With transition-state theory on HSE06-D3(BJ)//r²SCAN+rVV10, we obtain for the reaction Si-H* + AlMe2Cl → Si-AlMeCl* + CH4 (ligand exchange on a hydrogen-ended surface) on Si(100)-(2×1), with one H on each dimer atom (1.18 nm² cell) (remark: not checked against measurements) a log10 of the rate of crossing the barrier in s⁻¹ (from the gas at 1 Torr, per free site, 100 °C) of -6.2, a log10 of the rate of crossing the barrier in s⁻¹ (from the gas at 1 Torr, per free site, 200 °C) of -4.8, a log10 of the rate of crossing the barrier in s⁻¹ (from the gas at 1 Torr, per free site, 300 °C) of -3.9, a log10 of the rate of crossing the barrier in s⁻¹ (from the gas at 1 Torr, per free site, 400 °C) of -3.2, a log10 of the rate constant of crossing the barrier in s⁻¹ (from the adsorbed state, 100 °C) of -3.5 and a log10 of the rate constant of crossing the barrier in s⁻¹ (from the adsorbed state, 200 °C) of -0.2.
With r²SCAN+rVV10//rev-vdW-DF2, we obtain for *AlH<sub>3</sub>Cl → *AlH<sub>2</sub>Cl + *H on Al<sub>3</sub>Ti(110) (Al-terminated) (remark: this method puts whole depositions too far uphill) a reaction energy (each species adsorbed separately) of -0.10 eV.
With r²SCAN+rVV10, we obtain for a gain peak (mostly the O-H stretch of OH bonded to Hf and In) in the infrared difference spectrum (after less before, reacting groups only, field normal to the surface, 20 cm-1 line width) of the step O-H* + HfCl4 → O-HfCl3* + HCl on hydroxylated cubic bixbyite In<sub>2</sub>O<sub>3</sub>(111) at a bridging OH coverage of 3.4 per nm² (1.8 nm² per periodic cell) (remark: not checked against measurements; the product may have lower forms) an infrared intensity gained (per cell, as that of one line of the same height) of 2.2 km/mol.
Calculations on the reaction Ir(CH2CHCH)* → Ir* + CH2CHCH* on Ir(211) with harmonic transition-state theory on RPBE//rev-vdW-DF2 yield a log10 of the forward rate constant in s⁻¹ (200 °C) of 4.7, a log10 of the forward rate constant in s⁻¹ (300 °C) of 6.1, a log10 of the forward rate constant in s⁻¹ (400 °C) of 7.2 and a log10 of the backward rate constant in s⁻¹ (300 °C, per site at unit coverages) of 7.5.